PBEsol gives Al2Hf5N3 in R-3m (+0.5% uniaxial strain along [11-20]) a volume of 14.6 Å³/atom. PET-MAD-S 1.6 (machine-learned potential) predicts that PdRb2SSe in Cm has a bulk modulus of 33 GPa. r²SCAN+rVV10 gives C15 TaCo2 in Fd-3m an energy of formation of -0.13 eV/atom. rVV10 gives C4H6O2Se2 in P-1 a volume of 11.4 Å³/atom. PET-OMat-S (machine-learned potential) gives ZnLi4Hf in F-43m an energy of formation of 0.22 eV/atom. EAM (force field) predicts that Al3CuNiPdZr3 in P-6 (+1.5% biaxial strain in the (11-20) plane) has an energy relative to the unstrained cell of 1.800 meV/atom and a mean in-plane stress, positive in tension of 1.107 GPa. PET-OMat-S (machine-learned potential) predicts that MnCrV2 in P4/mmm has an elastic constant C44 of 64.16 GPa, a Poisson's ratio (Hill average) of 0.327, a longitudinal speed of sound in a polycrystal of 6.852 km/s, a transverse speed of sound in a polycrystal of 3.478 km/s and an elastic Debye temperature of 505.6 K. Measurements on CO2 (cubic, Pa-3) find a density of 1.56 g/cm³ (194 K). HSE06+D3 predicts that CO2 in Pnma (started as Pna21) has a density of 1.592 g/cm³, a mean distance to the nearest neighbour of 1.162 Å, a lattice constant b of 5.293 Å, a lattice constant c of 3.788 Å and a shortest distance from C to another atom of 1.162 Å. PBEsol predicts that CdAg2SiSe2Te2 in Fmm2 (+1% biaxial strain in the (001) plane) has an energy relative to the unstrained cell of 0.732 meV/atom and a mean in-plane stress, positive in tension of 0.441 GPa. BEEF-vdW predicts that IrMn2 in Fd-3m has a volume of 12.2 Å³/atom. GW (G0W0@r²SCAN) predicts that PbKGeO3F in P-6m2 has a theoretical band gap of 5.04 eV. PBEsol gives In2CuAgNi2 in P-6m2 a volume of 15.1 Å³/atom.